Computed values

According to DFT-LDA, the (001) surface of BaSnF6 (Fm-3m) (4.5 Å film) (remark: doubtful: it includes the strain energy of another functional's geometry) has a γ_surf of 0.31 J/m2.